According to r2SCAN+rVV10, Rb2PoI6 in I4/m has a mean electron mass of 0.55 m_e.

At the r2SCAN level, Ni₁₅IrZn₄ in P4/mmm, tetragonal shows an energy of formation of -0.1 eV/atom.

According to r2SCAN + SOC, CaZrTi2O7 in P-1 has a r2SCAN gap with the coupling of 3.42 eV.

According to r2SCAN, NbCo2Zn in P4/mmm has an interband ε2 (0.5 eV) of 46, an interband ε2 (0.75 eV) of 41, an interband ε2 (1 eV) of 32, an interband ε2 (1.25 eV) of 31, an interband ε2 (1.5 eV) of 28 and an interband ε2 (2 eV) of 23.

At the r2SCAN+U level, VF3 in I41/a shows a Curie temperature of 60 K, a mean field temperature of 91 K, a Curie Weiss temperature of 91 K, a magnon bandwidth of 32 meV, a spin wave stiffness of 53 meV Å² and an exchange stiffness of 0.61 pJ/m.

At the r2SCAN+rVV10 level, RbRhIrSb₂ in I4̄m2, tetragonal shows an interband ε2 (3 eV) of 7.4 and an interband ε2 (5 eV) of 7.4.

At the r2SCAN shifted to the HSE06 gap level, Cs₂AuF₆ in I4/mmm, tetragonal shows a refractive index at long wavelengths of 1.62, an electronic permittivity of 2.64, a refractive index at 589 nm of 1.69, a birefringence at long wavelengths of 0.014, a birefringence at 589 nm of 0.053 and an onset of direct absorption at 1 per μm of 2.18 eV.

According to r2SCAN, Sc₆Rh₂Ga in Immm, orthorhombic has a colour CIELAB (L*) of 78, a colour CIELAB (a*) of 0.00, a colour CIELAB (b*) of 5 and a colour CIELAB (C*) of 5.

At the r2SCAN level, Sc₄Au₅In in P4/mmm, tetragonal shows a plasma frequency of 4.76 eV, a rms Fermi velocity of 5.66 ×10⁵ m/s, a resistivity times mean free path of 12.8 ×10⁻¹⁶ Ω m², a lowest plasma frequency of 4.32 eV, a highest plasma frequency of 4.97 eV and a resistivity times mean free path along best axis of 11.7 ×10⁻¹⁶ Ω m².

At the HSE06 level, Rb₂Pd₃PtO₆ in R3̄m, rhombohedral shows a calculated least direct gap of 2.96 eV, a calculated band gap with spin-orbit coupling of 2.63 eV and a calculated least direct gap with spin-orbit coupling of 2.96 eV.

At the r2SCAN level, CaMg₁₄Ga in Amm2, orthorhombic shows an energy of formation of 0.0 eV/atom.

According to r2SCAN, CaMo6Se8 in R-3 has an absorption of a small sphere in water (400 to 700 nm) of 6.4 μm²/μm³ and an absorption of a small sphere in water (700 to 1350 nm) of 2.0 μm²/μm³.